transition-state theory on optB88-vdW//r²SCAN+rVV10 predicts that the reaction O-H* + InMe3 → O-InMe2* + CH4 (InMe3 = trimethylindium) at a full inhibitor layer of (dimethylamino)trimethylsilane (bound by SiMe3(NMe2) + H* → SiC3H9* + C2H7N; 2.7 per nm²), less one molecule per cell, on amorphous Al2O3 with 7.2×10¹⁴ OH/cm² (1.11 nm² periodic slab, gas held at 10 Pa) (remark: not checked against measurements; one patch of a glass that a learned potential made; the slab has a lower form; with estimated vibrations) has a log10 of the net rate per site in s⁻¹, ignoring competing reactions (150 °C) of 3.1, a log10 of the net rate per site in s⁻¹, ignoring competing reactions (250 °C) of 2.4 and a log10 of the net rate per site in s⁻¹, ignoring competing reactions (350 °C) of 1.6. r²SCAN+rVV10 gives the reaction Ru(EtCp)2 → C14H17Ru* + H* (by C-H scission; Ru(EtCp)2 = bis(ethylcyclopentadienyl)ruthenium) at a full inhibitor layer of 1-hexene (bound by BuCHCH2 → C6H11* + ½ H2; 4.4 per nm²), less one molecule per cell, on clean Ru(0001) (lateral cell area: 1.57 nm²) (remark: an unconfirmed saddle) a reacting C-H distance at the transition state of 1.58 Å, a reacting H-Ru distance at the transition state of 1.70 Å and a reacting C-Ru distance at the transition state of 2.30 Å. r²SCAN+rVV10 predicts that the reaction Hf(NMe2)4 → Hf(NMe2)3* + NMe2* (Hf(NMe2)4 = tetrakis(dimethylamido)hafnium) at a full inhibitor layer of butanal (bound by butanal → C4H7O* + ½ H2; 6.1 per nm²), less one molecule per cell, on clean Co(0001) (lateral cell area: 1.47 nm²) (remark: not checked against measurements; a structure isn't fully relaxed; from a constrained structure, not a true saddle; the reference layer relaxed to a lower form) has a transition-state energy (relative to the separated reactants) of 3.53 eV and an activation barrier (from the adsorbed state) of 4.09 eV. transition-state theory on HSE06-D3(BJ)//r²SCAN+rVV10 gives the reaction Si-H* + NiCp2 → Si-Ni(C5H5)* + CpH (NiCp2 = bis(cyclopentadienyl)nickel) on Si(100) (2×1) reconstructed surface with every dimer atom capped by one H (1.18 nm² periodic slab, gas held at 10 Pa) (remark: r2SCAN+rVV10 missed its lab check on sticking probabilities; a spin crossing wasn't calculated; its electronic state is in doubt) a log10 of the net rate per site in s⁻¹, ignoring competing reactions (150 °C) of -9.0, a log10 of the net rate per site in s⁻¹, ignoring competing reactions (250 °C) of -7.4, a log10 of the net rate per site in s⁻¹, ignoring competing reactions (350 °C) of -6.3 and a log10 of the net rate per site in s⁻¹, ignoring competing reactions (450 °C) of -5.5. rev-vdW-DF2//r²SCAN+rVV10 gives the reaction Ta(NtBu)(NMe2)3 → C10H26N4Ta* + H* (by C-H scission; Ta(NtBu)(NMe2)3 = (tert-butylimido)tris(dimethylamido)tantalum) at a full inhibitor layer of butanethiol (bound by BuSH → C4H9S* + ½ H2; 5.9 per nm²), less one molecule per cell, on clean Mo(110) (lateral cell area: 1.54 nm²) (remark: not checked against measurements; from a constrained structure, not a true saddle; its electronic state is in doubt) an activation barrier (from the adsorbed state) of 3.81 eV. r²SCAN+rVV10 gives the reaction MoCl5 → MoCl4* + Cl* at a full inhibitor layer of methanesulfonic acid (bound by MeSO3H → CH3SO3* + ½ H2; 5.6 per nm²), less one molecule per cell, on clean TiN(100) surface (lateral cell area: 1.78 nm²) (remark: not checked against measurements; from a constrained structure, not a true saddle; the adsorbed precursor is ionized, so this holds only at about one per cell) an activation barrier (from the adsorbed state) of 0.41 eV. HSE06-D3(BJ)//r²SCAN+rVV10 gives the reaction O-H* + Hf(NMe2)4 → O-Hf(NMe2)3* + HNMe2 (Hf(NMe2)4 = tetrakis(dimethylamido)hafnium) at a full inhibitor layer of butyltrihydroxysilane (bound by Si(nBu)(OH)3 + OH* → SiC4H11O3* + H2O; 4.2 per nm²) on amorphous HfO2 with 6.7×10¹⁴ OH/cm² (lateral cell area: 1.19 nm²) (remark: not checked against measurements; from a constrained structure, not a true saddle; one patch of a glass that a learned potential made; other bonds change too; the reference layer relaxed to a lower form) a transition-state energy (relative to the separated reactants) of 5.23 eV, an activation barrier (from the adsorbed state) of 5.97 eV and a shift of the transition-state energy by the inhibitor (inhibited less uninhibited surface, each at its best site) of 7.29 eV. optB88-vdW//r²SCAN+rVV10 gives the reaction [C2H3O2]* + MoO2Cl2 → Cl* + [C2H3O2]MoO2Cl* at a full inhibitor layer of acetic acid (bound by AcOH → C2H3O2* + ½ H2; 7.2 per nm²) on clean Pt(111) (lateral cell area: 1.67 nm²) (remark: not checked against measurements; a product has no bond to the surface, and might desorb) a reaction energy (from the separated reactants to the adsorbed products) of -0.59 eV. rev-vdW-DF2//r²SCAN+rVV10 predicts that the reaction Mo(CO)3(cht·H)* + H2 → MoH(CO)3(cht·H)* + H* (with that H on an atom that held the fragment) on amorphous WO3 with 4.1 OH per nm² (a model of tungsten's native oxide), carrying the product of O-H* + Mo(cht)(CO)3 → O-Mo(CO)3(cht·H)* (lateral cell area: 1.46 nm²) (remark: not checked against measurements; a product has no bond to the surface, and might desorb; one patch of a glass that a learned potential made; other bonds change too; the precursor's own reaction is doubtful) has a reaction energy (from the separated reactants to the adsorbed products) of 0.06 eV. rev-vdW-DF2//r²SCAN+rVV10 gives the reaction WOCl4 → WOCl3* + Cl* at a full inhibitor layer of aniline (bound by aniline → C6H6N* + ½ H2; 2.7 per nm²) on clean W(110) (lateral cell area: 1.48 nm²) (remark: not checked against measurements; from a constrained structure, not a true saddle) a transition-state energy (relative to the separated reactants) of -1.22 eV. transition-state theory on r²SCAN+rVV10 predicts that the reaction HfCp(OMe)3 → Hf(C5H5)(OMe)2* + OMe* (HfCp(OMe)3 = (cyclopentadienyl)trimethoxohafnium) at a full inhibitor layer of acetic acid (bound by AcOH → C2H3O2* + ½ H2; 6.7 per nm²) on clean Cu(111) (1.48 nm² periodic slab, gas held at 10 Pa) (remark: not checked against measurements; an unconfirmed saddle; the inhibitors move aside, over an unknown barrier; with estimated vibrations) has a Arrhenius activation energy of the reaction from the adsorbed state (250 °C) of 1.86 eV, a log10 of the prefactor of the reaction from the adsorbed state in s⁻¹ (250 °C) of 10.5, a log10 of the rate constant of the reaction from the adsorbed state in s⁻¹ (250 °C) of -7.4, a log10 of the reverse rate constant in s⁻¹ (250 °C) of -2.0 and a log10 of the reaction probability per collision (250 °C) of -22.0. transition-state theory on rev-vdW-DF2//r²SCAN+rVV10 predicts that the reaction Si-H* + HfCp(NMe2)3 → Si-NMe2* + HfH(C5H5)(NMe2)2 (HfCp(NMe2)3 = (cyclopentadienyl)tris(dimethylamido)hafnium) on 4H-SiC(0001), with one H on each top Si atom (0.98 nm² cell, gas at 10 Pa) (remark: this method missed its lab check on sticking probabilities; on the hexagonally stacked one of this polytype's two terraces; with estimated vibrations) has a log10 of the rate constant of the reaction from the adsorbed state in s⁻¹ (250 °C) of -17.1. transition-state theory on HSE06-D3(BJ)//r²SCAN+rVV10 predicts that the reaction Ru(chd)(CO)2* + H2 → Ru(chd)(CO)2(H2) (which leaves the surface) on AlN(0001), with NH2 on three in four of the top Al atoms and NH3 on the rest, carrying the product of Ru(chd)(CO)3 → Ru(chd)(CO)2* + CO (1.00 nm² cell, gas at 10 Pa) (remark: not checked against measurements; a barrierless path may exist; the polar slab has an unscreened field; the surface rearranged as it relaxed) has a log10 of the net rate per site in s⁻¹, ignoring competing reactions (150 °C) of 1.9, a log10 of the net rate per site in s⁻¹, ignoring competing reactions (250 °C) of 2.5, a log10 of the net rate per site in s⁻¹, ignoring competing reactions (350 °C) of 2.9 and a log10 of the net rate per site in s⁻¹, ignoring competing reactions (450 °C) of 3.2. transition-state theory on optB88-vdW//r²SCAN+rVV10 gives the reaction O-H* + MoF6 → O-MoF5* + HF (with that O pulled off the surface in the product's settled form) on wurtzite ZnO(0001) surface hydroxylated with 5.6 OH/nm² at bridging sites (1.08 nm² periodic slab, gas held at 10 Pa) (remark: r2SCAN+rVV10 missed its lab check on sticking probabilities; includes a rearrangement of the surface; the polar slab has an unscreened field; the saddle may be that of another motion) a log10 of the net rate per site in s⁻¹, ignoring competing reactions (150 °C) of 4.0, a log10 of the net rate per site in s⁻¹, ignoring competing reactions (250 °C) of 4.2, a log10 of the net rate per site in s⁻¹, ignoring competing reactions (350 °C) of 4.2 and a log10 of the net rate per site in s⁻¹, ignoring competing reactions (450 °C) of 4.1. transition-state theory on HSE06-D3(BJ)//r²SCAN+rVV10 gives the reaction Ru(tmm)(CO)3 → C7H5O3Ru* + H* (by C-H scission, and then H2O leaves to the gas; Ru(tmm)(CO)3 = tricarbonyl(trimethylenemethane)ruthenium) at a full inhibitor layer of butanethiol (bound by BuSH + OH* → C4H9S* + H2O; 5.7 per nm²), less one molecule per cell, on wurtzite CoO(0001) with 5.7 bridging OH per nm² (a model of cobalt's native oxide) (1.40 nm² cell, gas at 10 Pa) (remark: not checked against measurements; from a constrained structure, not a true saddle; the highest top is that of the by-product's leaving; the true top may be higher; with estimated vibrations) a log10 of the net rate per site in s⁻¹, ignoring competing reactions (150 °C) of -39.2, a log10 of the net rate per site in s⁻¹, ignoring competing reactions (250 °C) of -31.8 and a log10 of the net rate per site in s⁻¹, ignoring competing reactions (350 °C) of -26.8. HSE06-D3(BJ)//r²SCAN+rVV10 gives the reaction [C2H3O2]* + MoCp2H2 → H* + [C2H3O2]MoH(C5H5)2 (MoCp2H2 = bis(cyclopentadienyl)dihydridomolybdenum) at a full inhibitor layer of acetic acid (bound by AcOH + NH2* → C2H3O2* + NH3; 4.3 per nm²), less one molecule per cell, on non-crystalline Si3N4 with 4.3 surface NH2 and 4.3 surface NH per square nanometer (lateral cell area: 1.16 nm²) (remark: not checked against measurements; its edge-sharing tetrahedra may be unusually reactive; one patch of a glass that a learned potential made; the slab has a lower form) a reaction energy (from the separated reactants to the adsorbed products) of 0.46 eV and a reaction energy (from the separated reactants to the separated products) of 1.56 eV.